With r²SCAN, we obtain for CSi (P6_3mc) (wurtzite structure) a Bader charge of Si on the site beside 4 C of 2.77 e and a Bader charge of C on the site beside 4 Si of -2.77 e.
Calculations on a surface Si atom (bonded to 3 Ge, and to O of the adsorbate; 3.3 Å below the adsorbate-free surface's top heavy atom) beside reacted RuO4 (split into O2Ru (on Ge and Si), O (on Ge and Si) and O (on Si)) on Si0.5Ge0.5(100)-(2×1), with one Cl on each dimer atom (coverage 0.82 per nm²) with r2SCAN on r2SCAN+rVV10 geometries (remark: one random arrangement of the alloy; other products may be lower) yield a ground-state QTAIM charge of Si of 1.09 e and a Si Bader charge (core-hole state, incl. hole charge) of 0.34 e.
Calculations on a surface Si atom (bonded to 3 Si, and to O of the adsorbate; 3.0 Å below the adsorbate-free surface's top heavy atom; one of 2 alike) beside reacted RuO4 (split into ClO2Ru (with Cl from the slab, on Si) and 2 × O (on Si)) on chlorine-passivated Si(111) surface with one Cl per outermost Si atom (coverage 0.87 per nm²) with r2SCAN on r2SCAN+rVV10 geometries (remark: other products may be lower) yield a ground-state QTAIM charge of Si of 0.87 e, a Si Bader charge (core-hole state, incl. hole charge) of -0.40 e and a difference between the highest and lowest initial-state Si 2p3/2 shifts of like atoms of 0.12 eV.
Calculations on cleavage fracture on a (111) plane decorated with Si_Co substitutional defects in CoSi2 (Fm-3m) (fluorite-type structure, 2.05 Si per nm² or 1 per 4 primitive cells of the plane, neutral cell, cut between atomic planes 1.53 Å apart, with Si outermost on both sides, with Si on the relaxed surface after cleaving) with r²SCAN yield a Bader charge on Si of -0.49 e, a minimum Si-Si distance of 2.378 Å and a vertical position of Si with respect to the outermost host atom (positive outward) of -0.34 Å.
Calculations on a Si atom (in Cl5Si2; bonded to 2 Cl and Si, and to Ge of the surface) of the adsorbed product of the step Ge-H* + Si2Cl6 → Ge-Si(SiCl3)Cl2* + HCl (SiCl3 = trichlorosilyl) on Ge(100)-(2×1):H with H–Ge–Ge–H dimers (coverage 0.78 per nm²) with r2SCAN on r2SCAN+rVV10 geometries (remark: the product may have lower forms) yield a ground-state QTAIM charge of Si of 1.59 e, a Si Bader charge (core-hole state, incl. hole charge) of 0.56 e and an increase in the adsorbate's Bader electron population with the core hole (an overestimate of the charge transfer) of 0.63.
Calculations on a Ge–vacancy defect pair (Ge_Si–v_N) in β-N4Si3 (charge +3, on the N site with 3 Si at 1.73 Å, atom: Si with 3 N at 1.66 Å, 2.4 Å from the defect) with r²SCAN yield a Si Bader charge q (ground state) of 2.98 e and a change in Si Bader charge relative to the perfect crystal of -0.13 e.
Calculations on a Si atom (in Br3Si; bonded to 3 Br, and to 2 O of the surface) of reacted SiBr4 (split into Br3Si (on Hf and O) and Br (on Hf)) on hydroxylated monoclinic HfO2(-111), with 2.3 terminal OH and 2.3 bridging OH per nm² (coverage 0.76 per nm²) with r2SCAN on r2SCAN+rVV10 geometries (remark: other products may be lower) yield a ground-state QTAIM charge of Si of 2.82 e, a Si Bader charge (core-hole state, incl. hole charge) of 2.10 e and an increase in the adsorbate's Bader electron population with the core hole (an overestimate of the charge transfer) of 0.42.
Calculations on a Si atom (in CH5OSi; bonded to H, O and C, and to O of the surface) of the adsorbed product of the step O-SiHMe(OEt)* + H2O → O-SiHMe(OH)* + EtOH (earlier: SiHMe(OEt)2 binds at O-H and loses OEt as EtOH) on amorphous SiO2 bearing 4.1 OH groups per square nanometer (coverage 0.69 per nm²) with r2SCAN on r2SCAN+rVV10 geometries (remark: one small patch, and a learned potential made the glass; the surface is metastable, as it has a lower form; the product may have lower forms) yield a ground-state QTAIM charge of Si of 2.98 e, a Si Bader charge (core-hole state, incl. hole charge) of 2.53 e and an increase in the adsorbate's Bader electron population with the core hole (an overestimate of the charge transfer) of 0.23.
With r2SCAN on r2SCAN+rVV10 geometries, we obtain for a Si atom (in Cl2HSi; bonded to H and 2 Cl, and to N of the surface) of reacted SiHCl3 (split into Cl2HSi (on Ga and N) and Cl (on Ga)) on bare GaN (10-10) substrate (coverage 1.01 per nm²) (remark: other products may be lower) a ground-state QTAIM charge of Si of 2.82 e, a Si Bader charge (core-hole state, incl. hole charge) of 2.26 e and an increase in the adsorbate's Bader electron population with the core hole (an overestimate of the charge transfer) of 0.45.
With r²SCAN, we obtain for a Si atom (bonded to 3 O at 1.66 to 1.74 Å and 1 Ti at 2.78 Å; 1.2 Å from the defect's centre; 2.6 Å into the amorphous SiO2 from the electrode's outer plane) at an O vacancy (1.9 Å into the amorphous SiO2 from the electrode's outer plane) in a stack of amorphous SiO2 sandwiched between TiN(001) electrodes with 1.7 additional O atoms/nm² (remark: one small model of the interface) a ground-state QTAIM charge of Si of 2.02 e and an electron gain on the core-hole atom in bands within about 1 eV of the Fermi level of 0.01.
Calculations on a Si atom (in a molecule with no bond to the surface; bonded to O and 3 C) of intact adsorbed SiMe3(OEt) on (0001) face of ruthenium with 25% of its hcp hollows filled by oxygen in a 2×2 superstructure (coverage 0.99 per nm²) with r2SCAN on r2SCAN+rVV10 geometries (remark: the hole is probably overscreened in this small cell) yield a Si Bader charge (core-hole state, incl. hole charge) of 2.24 e and an increase in the adsorbate's Bader electron population with the core hole (an overestimate of the charge transfer) of 0.32.